First-principles data

Calculations on YMg<sub>3</sub>Ag<sub>4</sub> (P4/mmm) with DFT (r2SCAN) yield a formation enthalpy of -0.21 eV per atom.
Calculations on SrIBr (C2/m) with r2SCAN with spin–orbit coupling yield a valence-band spin splitting of 0.00 meV, a valence-band spin-splitting coefficient α of 0.00 eV Å, a spin-splitting energy ΔE (CB) of 0.00 meV and a linear spin-splitting coefficient of the conduction band of 0.00 eV Å.
Calculations on Y<sub>4</sub>Bi<sub>2</sub>AsP (P2/m) with r2SCAN+rVV10 yield a CIELAB lightness L* of 65, a CIE a* of 2, a yellowness (b*) of -5 and a CIELAB chroma C* of 5.
With r2SCAN+U+rVV10, we obtain for NiSnF<sub>6</sub>·6H<sub>2</sub>O (R-3) an electron occupation of the 3d subshell per nickel atom of 8.2, a barycentre of the filled part of the Ni 3d band referenced to the valence band edge E<sub>v</sub> of -1.46 eV, an electron occupation of the 5s subshell per tin atom of 0.5, a barycentre of the filled part of the Sn 5s band referenced to the valence band edge E<sub>v</sub> of -7.36 eV, an electron occupation of the 5p subshell per tin atom of 0.7 and a barycentre of the filled part of the Sn 5p band referenced to the valence band edge E<sub>v</sub> of -4.90 eV.